Relaxed structures from a DFT study of an ordered monolayer of the phosphonic acid C10H6F17O3P (R-PO(OH)2 → RPO3H* + ½ H2, R = 1H,1H,2H,2H-perfluorodecyl) on bare NiAl(110)

They can include metastable forms, forms that only their symmetry keeps from distorting, and reference structures, such as a clean host or a free molecule. Many lattices were held, and may come from another functional. Learned potentials proposed many of the starting structures, and made any amorphous part.

A slab (20 Al, 20 C, 34 F, 10 H, 20 Ni, 6 O and 2 P atoms), relaxed in rev-vdW-DF2 with the first 20 atoms held:
112
Lattice="-8.5724 8.0821 0 -2.8575 -4.0411 0 0 0 42" pbc="T T F"
Ni -2.857 -2.02 1
Al -4.286 0 1
Al -1.429 0 1
Ni -8.572 2.021 1
Ni -5.715 2.021 1
Ni -2.858 2.021 1
Al -10.001 4.041 1
Al -7.144 4.041 1
Al -4.286 4.041 1
Ni -8.572 6.062 1
Al -4.286 -2.021 3.021
Al -1.429 -2.021 3.021
Ni -5.715 0 3.021
Ni -2.857 0 3.021
Ni 0 0 3.021
Al -7.144 2.021 3.021
Al -4.286 2.021 3.021
Ni -8.572 4.041 3.021
Ni -5.715 4.041 3.021
Al -7.144 6.062 3.021
Ni -2.857 -2.022 5.043
Al -4.309 -0.008 5.027
Al -1.427 0 5.035
Ni -8.581 2.018 5.034
Ni -5.705 2.024 5.032
Al -9.983 4.049 5.023
Al -7.134 4.039 5.03
Al -4.294 4.043 5.033
Ni -2.876 2.014 5.135
Ni -8.558 6.066 5.118
Ni -5.743 -0.006 6.927
Ni -2.894 -0.012 6.887
Ni -11.387 4.049 6.891
Ni -5.714 4.041 6.947
Ni -8.551 4.055 6.919
Al -7.146 2.024 7.166
Al -4.267 -2.031 7.342
Al -1.435 -2.003 7.366
Al -7.09 6.079 7.395
Al -4.354 2.012 7.451
O -4.413 -2.221 9.193
O -4.119 1.985 9.318
O -9.852 6.21 9.311
O -7.294 6.153 9.279
H -8.593 3.651 9.765
H -2.37 -0.615 9.935
P -2.821 1.566 10.027
P -8.56 5.921 10.103
O -2.881 0.05 10.48
C -8.542 4.235 10.701
H -7.013 2.774 11.202
H -9.485 4.03 11.228
H -5.445 -0.519 11.343
H -6.43 4.436 11.335
O -8.57 6.913 11.358
C -7.308 3.791 11.509
C -2.681 2.451 11.585
H -3.403 -1.987 11.752
H -3.609 2.294 12.159
H -8.444 6.472 12.227
C -4.318 -2.11 12.353
H -1.584 0.861 12.571
C -7.609 3.753 12.993
F -8.722 2.973 13.237
F -6.123 1.961 13.387
F -3.945 -0.028 13.469
F -7.929 5.033 13.455
F -5.356 4.029 13.64
F -1.761 -1.51 13.708
C -4.121 -1.388 13.665
C -6.432 3.211 13.863
F -2.893 -3.285 14.409
C -2.863 -1.916 14.431
F -5.232 -1.53 14.467
C -6.7 3.102 15.409
F -7.754 2.256 15.589
F -5.14 1.339 15.812
C -2.694 -1.445 15.914
F -2.653 -0.08 15.917
F -7.038 4.339 15.878
F -8.884 6.543 15.946
F -4.435 3.438 16.042
C -5.479 2.586 16.251
F -3.783 -1.863 16.617
F -9.995 4.732 16.594
C -9.975 6.097 16.634
C -5.731 2.508 17.801
F -6.902 1.855 18.042
C -1.262 -1.531 18.135
F -3.371 2.121 18.062
F -1.173 -0.17 18.158
F -7.458 6.33 18.18
F -5.83 3.78 18.285
F -4.744 0.411 18.381
C -4.581 1.753 18.572
F -2.379 -1.912 18.818
F -8.665 4.6 18.879
C -8.576 5.963 18.872
C -4.57 2.043 20.111
F -4.144 3.322 20.314
F -11.093 3.751 20.376
C -8.409 6.44 20.357
F -2.376 1.13 20.459
F -8.891 1.992 20.457
F -5.837 1.912 20.6
F -4.084 -0.167 20.948
C -3.637 1.107 20.949
C -7.192 5.804 21.112
F -9.531 6.129 21.068
F -7.358 4.472 21.26
F -3.616 1.555 22.224
F -7.115 6.368 22.339

A slab (20 Al, 20 C, 34 F, 10 H, 20 Ni, 6 O and 2 P atoms), relaxed in rev-vdW-DF2 with the first 20 atoms held:
112
Lattice="-8.5724 8.0821 0 -2.8575 -4.0411 0 0 0 42" pbc="T T F"
Ni -2.857 -2.02 1
Al -4.286 0 1
Al -1.429 0 1
Ni -8.572 2.021 1
Ni -5.715 2.021 1
Ni -2.858 2.021 1
Al -10.001 4.041 1
Al -7.144 4.041 1
Al -4.286 4.041 1
Ni -8.572 6.062 1
Al -4.286 -2.021 3.021
Al -1.429 -2.021 3.021
Ni -5.715 0 3.021
Ni -2.857 0 3.021
Ni 0 0 3.021
Al -7.144 2.021 3.021
Al -4.286 2.021 3.021
Ni -8.572 4.041 3.021
Ni -5.715 4.041 3.021
Al -7.144 6.062 3.021
Ni -2.874 -2.026 5.03
Al -7.143 0.001 5.034
Al -4.277 0.004 5.03
Al -1.429 -0.005 5.027
Ni -5.715 2.021 5.038
Al -10 4.046 5.026
Al -7.152 4.037 5.032
Ni -8.556 6.067 5.032
Ni -8.574 2.018 5.134
Ni -2.855 2.024 5.134
Ni -5.695 0.015 6.909
Ni -2.848 0.003 6.917
Ni 0 -0.001 6.919
Ni -8.583 4.036 6.918
Ni -5.732 4.03 6.91
Al -1.429 -2.021 7.159
Al -4.225 -2.019 7.398
Al -7.129 2.004 7.408
Al -4.299 2.041 7.393
Al -7.203 6.057 7.396
O -4.378 -2.097 9.268
O -7.347 2.034 9.313
O -4.085 2.02 9.298
O -7.055 6.131 9.264
H -5.209 0.484 9.801
H -6.162 3.585 9.886
P -8.661 1.731 10.077
P -2.771 2.349 10.057
O -5.548 -0.161 10.476
O -5.881 4.257 10.561
H -8.042 3.551 11.44
H -2.884 0.458 11.499
C -8.599 2.623 11.632
C -2.831 1.547 11.661
H -10.472 3.744 11.748
H -4.978 1.71 12.001
H -1.886 1.778 12.179
H -7.974 2.009 12.302
C -9.953 2.937 12.291
H -7.762 6.104 12.323
C -4.04 2.068 12.448
H -4.06 3.168 12.431
C -9.684 3.363 13.728
F -8.659 4.299 13.749
F -2.635 -2.903 13.863
C -4.013 1.645 13.901
F -4.101 0.272 14.031
F -6.357 1.896 14.044
F -9.111 7.194 14.342
F -9.249 2.27 14.445
F -2.833 2.036 14.491
F -5.085 3.647 14.534
C -10.898 3.992 14.486
C -5.2 2.288 14.678
C -10.644 4.269 16.014
F -9.521 5.037 16.107
C -5.347 1.937 16.2
F -7.271 3.355 16.187
F -3.374 -1.828 16.275
F -5.914 0.703 16.291
F -1.527 0.264 16.6
F -7.57 7.116 16.643
C -3.226 -3.083 16.787
F -4.119 1.892 16.787
C -6.207 3.01 16.966
F -5.413 4.102 17.115
F -8.046 2.203 18.224
C -2.955 -2.984 18.343
C -6.754 2.586 18.386
F -10.224 5.438 18.557
F -3.473 -0.679 18.675
F -2.297 1.911 18.703
F -0.32 -0.172 18.892
F -6.01 1.541 18.859
F -7.369 4.818 18.912
C -3.857 -1.927 19.075
C -6.765 3.722 19.465
F -5.481 4.017 19.814
F -8.856 3.128 20.478
C -3.779 -1.976 20.638
C -7.541 3.346 20.773
F -2.478 -1.821 21.02
F -4.22 0.365 21.046
F -5.937 -1.003 21.066
F -1.371 0.857 21.08
F -6.994 2.205 21.285
C -4.627 -0.88 21.371
F -8.093 5.571 21.491
C -7.527 4.419 21.911
F -6.274 4.669 22.343
F -4.474 -1.05 22.704
F -8.251 3.935 22.947

A slab (20 Al, 20 C, 34 F, 10 H, 20 Ni, 6 O and 2 P atoms), relaxed in rev-vdW-DF2 with the first 20 atoms held:
112
Lattice="2.8575 8.0821 0 -5.7149 4.0411 0 0 0 42" pbc="T T F"
Ni -2.857 2.021 1
Ni 0 2.021 1
Al -4.286 4.041 1
Al -1.429 4.041 1
Al 1.429 4.041 1
Ni -2.857 6.062 1
Ni 0 6.062 1
Al -1.429 8.082 1
Al 1.429 8.082 1
Ni -2.858 10.103 1
Ni 0 0 3.021
Al -1.429 2.021 3.021
Ni -2.857 4.041 3.021
Ni 0 4.041 3.021
Al -4.286 6.062 3.021
Al -1.429 6.062 3.021
Al 1.429 6.062 3.021
Ni -2.857 8.082 3.021
Ni 0 8.082 3.021
Al -1.429 10.103 3.021
Al -4.272 4.035 5.005
Al -1.431 4.037 5.033
Al 1.427 4.045 5.029
Al -1.44 8.08 5.01
Al 1.431 8.078 5.044
Ni -2.871 10.104 5.004
Ni 0.011 10.094 5.018
Ni 0.012 2.015 5.104
Ni -2.856 6.059 5.098
Ni -0.006 6.063 5.133
Ni -5.664 4.034 6.89
Ni -2.867 4.009 6.929
Ni 0.001 4.049 6.914
Ni -2.86 8.099 6.912
Ni -0.041 8.068 6.892
Al -1.437 10.099 7.145
Al -1.434 2.012 7.33
Al -1.478 6.004 7.413
Al -4.251 6.088 7.358
Al 1.474 6.067 7.468
O -1.156 1.592 9.268
O -1.367 6.053 9.317
O -4.38 6.227 9.25
O 1.17 6.393 9.335
H 0.37 8.918 9.659
O -0.468 8.366 9.775
H -4.42 3.54 9.919
P -0.19 6.813 9.934
P 0.183 1.595 10.041
C -5.054 4.008 10.694
H -3.09 11.456 10.789
O -0.022 2.492 11.344
H -0.948 2.491 11.673
C -0.122 6.657 11.73
H 1.34 5.037 11.769
F -2.749 2.352 11.861
H -3.435 4.8 11.949
C -4.322 4.151 12.037
H -0.327 4.531 12.073
H -1.133 6.887 12.109
H 0.527 7.487 12.058
C 0.398 5.328 12.261
F -1.962 9.929 12.44
C -3.864 2.815 12.587
H -4.982 4.609 12.79
F -3.407 7.785 13.728
C 0.623 5.421 13.753
F 1.518 6.436 14.041
F -1.725 1.268 14.135
C -3.447 2.91 14.092
F 0.229 3.121 14.174
F -2.482 3.881 14.17
C 1.163 4.102 14.392
F -0.558 5.749 14.386
F -0.939 8.682 14.551
F -4.542 3.336 14.787
C -0.041 9.683 14.765
C 1.458 4.173 15.929
F -2.597 6.501 15.945
F -3.31 9.175 16.135
C 0.229 9.805 16.316
F -4.687 5.908 16.369
F 1.94 8.138 16.389
F -1.724 2.726 16.505
F 0.31 4.544 16.562
C -3.747 6.876 16.574
F -0.147 7.498 16.777
F -0.935 10.145 16.933
C 0.767 8.486 16.99
C -3.47 6.984 18.12
F -1.758 5.319 18.185
F -2.544 7.963 18.328
F -3.84 4.662 18.548
C 1.02 8.595 18.541
F -2.97 10.973 18.616
F 1.086 3.296 18.743
F -0.929 1.507 18.763
C -2.938 5.66 18.777
F 0.665 6.268 18.986
C 1.561 7.274 19.196
F -0.147 8.924 19.165
C -2.702 5.761 20.323
F -0.905 4.169 20.505
F -1.811 6.76 20.579
C 1.809 7.347 20.741
F -2.948 3.401 20.764
F -3.878 6.055 20.944
F -0.169 0.241 21.046
C -2.134 4.458 20.984
F -3.392 10.199 21.133
F 0.663 7.567 21.416
F -2.041 4.664 22.316

A slab (20 Al, 20 C, 34 F, 10 H, 20 Ni, 6 O and 2 P atoms), relaxed in rev-vdW-DF2 with the first 20 atoms held:
112
Lattice="-8.5724 8.0821 0 -2.8575 -4.0411 0 0 0 42" pbc="T T F"
Ni -2.857 -2.02 1
Al -4.286 0 1
Al -1.429 0 1
Ni -8.572 2.021 1
Ni -5.715 2.021 1
Ni -2.858 2.021 1
Al -10.001 4.041 1
Al -7.144 4.041 1
Al -4.286 4.041 1
Ni -8.572 6.062 1
Al -4.286 -2.021 3.021
Al -1.429 -2.021 3.021
Ni -5.715 0 3.021
Ni -2.857 0 3.021
Ni 0 0 3.021
Al -7.144 2.021 3.021
Al -4.286 2.021 3.021
Ni -8.572 4.041 3.021
Ni -5.715 4.041 3.021
Al -7.144 6.062 3.021
Al -1.392 0.025 5.003
Ni -8.614 2.011 5.043
Al -7.157 4.015 5.039
Al -4.351 4.02 5
Al -9.968 4.067 5.001
Ni -8.508 6.077 5.042
Ni -2.841 -1.977 5.067
Ni -5.738 1.979 5.074
Al -4.273 0.005 5.165
Ni -2.868 2.019 5.217
Ni -5.987 -0.025 6.913
Ni -11.322 4.053 6.907
Ni -2.56 0.009 6.998
Ni -8.582 4.015 6.962
Ni -5.803 4.03 6.985
Al -9.917 6.018 7.093
Al -7.24 2.021 7.194
Al -4.23 -1.93 7.27
Al -4.412 1.973 7.329
Al -7.168 6.043 7.515
O -4.561 -1.283 8.996
O -2.319 -0.154 9.143
O -4.43 1.299 9.056
O -7.472 6.114 9.403
P -3.807 -0.037 9.548
H -8.657 4.399 9.725
H -0.999 0.021 9.779
O -2.929 -3.828 10.232
P -10.378 3.194 10.441
O -9.018 3.989 10.558
C -3.944 -0.005 11.346
H -5.476 1.551 11.351
H -3.789 -1.029 11.724
H -6.114 -0.084 11.667
H -3.094 0.608 11.696
C -5.266 0.594 11.855
H -8.628 5.898 11.984
C -7.729 6.528 12.074
H -6.885 5.853 12.291
H -2.576 -3.576 12.723
C -10.767 3.567 13.154
C -5.157 0.843 13.349
F -6.668 2.685 13.379
F -1.553 -1.23 13.579
F -4.09 1.69 13.602
F -7.491 0.66 13.739
H -9.816 3.795 13.659
F -4.897 -0.34 14.001
C -6.426 1.482 14.001
C -8.917 7.161 14.195
F -3.994 -2.785 14.575
F -8.488 6.013 14.821
C -0.621 0.185 15.256
C -6.323 1.735 15.55
F -7.909 3.523 15.686
F -5.297 2.612 15.752
F -10.837 4.579 15.784
F -2.791 -0.542 15.89
F -8.65 1.455 15.997
F -6.028 0.556 16.169
C -7.613 2.307 16.239
C -1.592 -0.176 16.43
F -2.433 2.022 16.761
F -1.06 -1.232 17.108
C -1.848 0.997 17.443
C -7.473 2.481 17.799
F -3.499 -2.633 17.933
F -9.833 2.885 17.924
F -6.308 3.132 18.077
F -3.992 0.258 18.161
F -8.467 4.613 18.172
F -7.43 1.241 18.364
C -8.645 3.292 18.458
C -2.773 0.623 18.659
F -3.533 2.852 19.02
F -2.222 -0.431 19.325
C -2.996 1.79 19.686
C -8.725 3.117 20.012
F -4.643 -1.892 20.209
F -10.911 4.081 20.213
F -6.333 5.907 20.29
F -5.172 1.099 20.393
F -7.477 3.255 20.548
F -9.203 5.395 20.649
C -9.667 4.131 20.741
C -3.943 1.442 20.882
F -4.707 3.687 21.314
F -3.423 0.389 21.575
C -4.173 2.6 21.911
F -9.733 3.79 22.047
F -5.876 -1.091 22.517
F -5.038 2.156 22.852

A slab (12 Al, 10 C, 17 F, 5 H, 12 Ni, 3 O and 1 P atoms), relaxed in rev-vdW-DF2 with the first 12 atoms held:
60
Lattice="-5.7149 4.0411 0 -2.8575 -4.0411 0 0 0 42" pbc="T T F"
Ni -2.857 -2.02 1
Al -7.144 0 1
Al -4.286 0 1
Al -1.429 0 1
Ni -5.715 2.021 1
Ni -2.857 2.021 1
Al -4.286 -2.021 3.021
Al -1.429 -2.021 3.021
Ni -5.715 0 3.021
Ni -2.857 0 3.021
Ni 0 0 3.021
Al -4.286 2.021 3.021
Ni -2.867 -2.024 5.035
Al -7.15 0 5.022
Al -4.29 0 5.049
Al -1.419 -0.003 5.022
Ni -5.705 2.021 5.034
Ni -2.86 2.018 5.143
Ni -5.755 -0.011 6.917
Ni -2.825 0.007 6.907
Ni -5.707 4.036 6.936
Al -1.428 -2.019 7.174
Al -4.236 -2.002 7.391
Al -4.339 1.998 7.438
O -4.415 -1.92 9.291
O -4.12 1.887 9.306
H -3.221 -0.567 9.864
P -2.808 1.612 10.059
O -2.677 0.07 10.404
H -6.245 0.392 10.995
H -7.614 -0.632 11.49
C -5.681 -1.631 11.671
C -6.567 -0.376 11.718
H -4.637 -1.393 11.933
H -3.183 1.666 12.395
F -1.585 -1.676 12.556
F -3.063 -3.227 13.134
C -6.488 0.211 13.116
F -5.227 0.756 13.319
C -7.536 1.325 13.418
F -6.654 -0.778 14.056
F -2.655 -0.003 14.396
C -1.82 -2.181 14.896
F -4.123 -1.583 14.937
C -2.887 -1.075 15.212
F -6.296 2.374 15.152
F -7.768 0.811 15.733
F -3.715 1.599 16.256
C -2.872 -0.584 16.71
F -5.182 0.016 16.784
F -1.636 -0.073 16.978
C -3.94 0.514 17.051
F -3.099 -1.657 17.519
F -4.801 3.199 18.132
C -3.922 0.994 18.545
F -6.236 1.634 18.709
F -2.693 1.508 18.837
C -4.979 2.097 18.89
F -4.168 -0.065 19.369
F -4.827 2.438 20.19

A slab (12 Al, 10 C, 17 F, 5 H, 12 Ni, 3 O and 1 P atoms), relaxed in rev-vdW-DF2 with the first 12 atoms held:
60
Lattice="-5.7149 4.0411 0 -2.8575 -4.0411 0 0 0 42" pbc="T T F"
Ni -2.857 -2.02 1
Al -7.144 0 1
Al -4.286 0 1
Al -1.429 0 1
Ni -5.715 2.021 1
Ni -2.857 2.021 1
Al -4.286 -2.021 3.021
Al -1.429 -2.021 3.021
Ni -5.715 0 3.021
Ni -2.857 0 3.021
Ni 0 0 3.021
Al -4.286 2.021 3.021
Al -4.253 0.006 5.003
Al -1.468 0.004 4.983
Ni -5.725 -2.002 5.069
Ni -2.848 -2.034 5.056
Al -7.137 0.003 5.095
Ni -5.712 2.027 5.143
Ni -0.185 -0.033 6.876
Ni -5.534 0.052 6.903
Ni -2.845 0.021 6.986
Al -4.278 -1.998 7.167
Al -1.486 -2.073 7.317
Al -4.224 2.099 7.385
O -7.026 1.273 9.033
O -4.271 2.723 9.15
H -1.036 0.099 9.303
P -7.495 0.028 9.815
O -0.477 0.114 10.135
H -4.673 0.17 10.733
H -5.224 -1.447 11.255
C -6.758 0.1 11.442
C -5.295 -0.368 11.47
H -6.847 1.149 11.771
H -7.374 -0.515 12.116
F -2.444 -0.185 12.276
F -3.441 -2.069 12.891
C -4.742 -0.095 12.857
F -4.628 1.277 13.046
C -3.349 -0.726 13.153
F -5.616 -0.562 13.81
F -0.499 -0.587 14.12
C -2.83 -0.53 14.624
F -7.212 1.541 14.651
C -1.431 -1.167 14.935
F -2.755 0.811 14.87
F -3.735 -1.093 15.474
F -4.346 3.024 15.979
C -0.971 -0.996 16.433
F -5.321 1.088 16.474
F -0.918 0.339 16.711
C -5.285 2.422 16.764
F -1.896 -1.587 17.242
F -5.325 -1.501 17.849
C -4.842 2.58 18.26
F -3.429 0.638 18.392
F -7.652 -0.134 18.574
C -3.438 1.974 18.596
F -5.747 1.963 19.073
F -3.175 2.214 19.899

A slab (12 Al, 10 C, 17 F, 5 H, 12 Ni, 3 O and 1 P atoms), relaxed in rev-vdW-DF2 with the first 12 atoms held:
60
Lattice="-5.7149 4.0411 0 -2.8575 -4.0411 0 0 0 42" pbc="T T F"
Ni -2.857 -2.02 1
Al -7.144 0 1
Al -4.286 0 1
Al -1.429 0 1
Ni -5.715 2.021 1
Ni -2.857 2.021 1
Al -4.286 -2.021 3.021
Al -1.429 -2.021 3.021
Ni -5.715 0 3.021
Ni -2.857 0 3.021
Ni 0 0 3.021
Al -4.286 2.021 3.021
Ni -2.846 -2.013 5.039
Al -7.138 0.003 5.046
Al -4.284 0.001 5.024
Al -1.436 0.006 5.027
Ni -2.869 2.02 5.037
Ni -5.71 2.026 5.143
Ni -5.685 0.015 6.924
Ni -2.873 0.014 6.935
Ni -0.016 -0.006 6.911
Al -4.288 -2.02 7.176
Al -1.478 -2.029 7.386
Al -4.233 2.047 7.463
O -7.032 2.006 9.254
O -4.446 2.071 9.351
H -2.656 -3.523 10.135
P -5.774 2.22 10.098
H -2.038 0.851 10.726
C -5.851 3.828 10.886
O -5.889 1.121 11.254
C -1.533 0.158 11.421
H -2.189 -0.716 11.54
H -7.943 -0.205 11.678
H -5.098 1.02 11.822
F -5.805 -1.477 12.479
F -3.269 -2.255 12.752
C -1.396 0.81 12.779
F -3.742 0.62 13.171
C -2.684 1.503 13.306
F -1.006 -0.118 13.724
F -6.518 0.05 14.42
C -5.491 -2.073 14.809
F -4.276 -1.501 15.044
F -4.956 2.366 14.975
C -6.619 -1.059 15.213
F -2.758 0.858 15.591
F -1.787 -2.471 16.306
C -6.569 -0.592 16.714
F -0.319 -0.069 16.871
F -5.34 -0.044 16.945
C -7.659 0.471 17.101
F -3.87 2.356 17.513
F -2.835 -0.912 18.226
C -7.601 0.945 18.595
F -4.207 -2.514 18.847
F -6.376 1.489 18.847
C -2.956 -2.021 18.986
F -7.788 -0.125 19.42
F -2.765 -1.683 20.28

A slab (12 Al, 10 C, 17 F, 5 H, 12 Ni, 3 O and 1 P atoms), relaxed in rev-vdW-DF2 with the first 12 atoms held:
60
Lattice="-5.7149 4.0411 0 -2.8575 -4.0411 0 0 0 42" pbc="T T F"
Ni -2.857 -2.02 1
Al -7.144 0 1
Al -4.286 0 1
Al -1.429 0 1
Ni -5.715 2.021 1
Ni -2.857 2.021 1
Al -4.286 -2.021 3.021
Al -1.429 -2.021 3.021
Ni -5.715 0 3.021
Ni -2.857 0 3.021
Ni 0 0 3.021
Al -4.286 2.021 3.021
Al -7.107 0.004 4.996
Al -4.317 0 4.998
Ni -2.859 -2.019 5.117
Al -1.435 0.002 5.096
Ni -5.724 2.04 5.052
Ni -2.847 2.006 5.067
Ni -3.032 -0.052 6.906
Ni -8.414 0.059 6.887
Ni -5.71 -0.002 6.974
Al -4.293 2.027 7.172
Al -4.348 -2.102 7.405
Al -1.37 -1.933 7.356
O -4.386 -2.789 9.18
O -1.46 -1.394 9.203
P -1.13 -0.048 9.9
H -7.685 0.8 9.916
O -8.144 -0.02 10.227
H -4.013 -0.212 10.799
H -3.483 1.425 11.271
C -1.926 -0.088 11.51
C -3.397 0.355 11.519
H -1.818 -1.118 11.889
H -1.333 0.562 12.17
F -6.238 0.221 12.341
C -3.94 0.111 12.917
F -5.227 2.094 12.965
F -4.053 -1.257 13.129
C -5.326 0.751 13.22
F -3.058 0.591 13.857
F -2.463 -3.413 14.198
F -1.448 -1.514 14.742
C -5.844 0.548 14.692
F -5.928 -0.794 14.925
C -7.238 1.193 15.014
F -4.931 1.097 15.542
F -1.468 1.019 16.091
C -7.693 1.008 16.511
F -3.353 -1.08 16.555
F -7.745 -0.329 16.776
C -3.378 -2.411 16.857
F -6.764 1.591 17.322
F -3.319 1.446 17.999
C -3.793 -2.558 18.362
F -5.259 -0.657 18.486
C -5.208 -1.988 18.715
F -0.935 0.162 18.702
F -2.894 -1.897 19.148
F -5.438 -2.21 20.029

A slab (28 Al, 20 C, 34 F, 10 H, 28 Ni, 6 O and 2 P atoms), relaxed in rev-vdW-DF2 with the first 28 atoms held:
128
Lattice="-8.5724 4.0411 0 -2.8575 -8.0821 0 0 0 42" pbc="T T F"
Ni -5.715 -6.061 1
Ni -2.857 -6.061 1
Al -10.001 -4.041 1
Al -7.144 -4.041 1
Al -4.286 -4.041 1
Al -1.429 -4.041 1
Ni -8.572 -2.02 1
Ni -5.715 -2.02 1
Ni -2.857 -2.02 1
Al -7.144 0 1
Al -4.286 0 1
Al -1.429 0 1
Ni -8.572 2.021 1
Ni -5.715 2.021 1
Al -4.286 -6.061 3.021
Ni -8.572 -4.041 3.021
Ni -5.715 -4.041 3.021
Ni -2.857 -4.041 3.021
Al -10.001 -2.021 3.021
Al -7.144 -2.021 3.021
Al -4.286 -2.02 3.021
Al -1.429 -2.02 3.021
Ni -8.572 0 3.021
Ni -5.715 0 3.021
Ni -2.857 0 3.021
Ni 0 0 3.021
Al -7.144 2.021 3.021
Al -4.286 2.021 3.021
Ni -5.699 -6.064 5.023
Al -10.013 -4.036 5.043
Al -7.158 -4.04 5.021
Al -4.279 -4.039 5.042
Ni -2.861 -2.013 5.047
Al -9.985 -0.003 5.025
Al -7.146 -0.004 5.04
Al -4.284 0.004 5.046
Al -1.426 0.007 5.032
Ni -8.576 2.021 5.004
Ni -5.721 2.023 5.001
Ni -2.851 -6.058 5.149
Ni -8.578 -2.023 5.119
Ni -5.718 -2.021 5.153
Ni -8.591 -4.039 6.93
Ni -5.738 -4.046 6.888
Ni -2.809 -4.035 6.908
Ni -5.725 0.021 6.935
Ni -2.829 0.021 6.942
Ni -8.571 -0.003 6.952
Ni -0.028 0.013 6.953
Al -1.393 -2.014 7.185
Al -7.157 2.033 7.177
Al -4.304 2.026 7.157
Al -4.346 -6.017 7.426
Al -7.159 -2.017 7.402
Al -4.219 -2.007 7.352
Al -9.988 -2.019 7.472
O -6.904 -2.218 9.226
O -4.341 -2.158 9.199
O -4.19 -5.829 9.336
O -10.219 -2.042 9.335
H -0.335 -0.396 9.467
H -5.98 0.186 9.659
P -5.613 -2.397 10.041
P -2.947 -6.411 10.081
H -5.15 -4.543 10.142
O -0.274 0.115 10.323
H -4.405 0.381 10.432
F -6.05 2.45 10.389
C -5.469 0.194 10.643
O -5.533 -3.818 10.72
H -2.729 -3.675 11.067
C -6.058 1.419 11.312
C -5.662 -1.159 11.352
H -9.798 -0.323 11.716
F -7.378 1.199 11.654
C -2.906 -5.763 11.753
C -2.32 -4.344 11.842
H -6.648 -1.23 11.84
F -8.134 -3.832 12.047
H -3.944 -5.791 12.127
H -4.886 -1.36 12.104
F -3.957 1.864 12.344
H -2.321 -6.469 12.361
F -2.063 -1.589 12.408
C -5.309 1.924 12.589
C -8.509 -4.692 13.038
F -9.866 -4.602 13.208
C -2.655 -3.751 13.199
F -4.019 -3.522 13.296
C -1.949 -2.398 13.512
F -5.597 1.054 13.606
F -9.195 1.399 13.729
F -8.198 -1.912 13.778
F -2.331 -4.639 14.202
F -6.469 -4.241 14.188
F -3.666 -0.962 14.321
C -7.822 -4.222 14.368
F -0.935 0.098 14.387
C -2.545 -1.629 14.744
C -8.234 -2.779 14.839
F -9.51 -2.838 15.309
F -8.159 -5.088 15.365
F -6.141 -1.778 15.382
C -1.573 -0.582 15.388
F -5.745 -6.687 15.47
F -2.902 -2.523 15.708
F -8.603 -0.185 15.89
C -7.304 -2.199 15.963
F -0.648 -1.244 16.14
C -2.321 0.463 16.292
F -3.043 -6.639 16.733
F -6.175 0.625 16.665
F -4.646 -4.6 16.819
C -7.937 -1.004 16.755
F -7.019 -3.185 16.86
F -3.307 -0.173 16.988
C -4.248 -6.886 17.321
C -6.898 -0.123 17.524
F -8.82 -1.502 17.664
C -4.832 -5.519 17.808
F -6.17 -5.662 18.052
F -6.062 -0.9 18.251
F -1.196 0.377 18.395
F -7.564 0.705 18.358
F -2.832 -4.914 18.98
C -4.179 -4.945 19.105
F -4.628 -3.683 19.292
F -4.506 -5.684 20.185
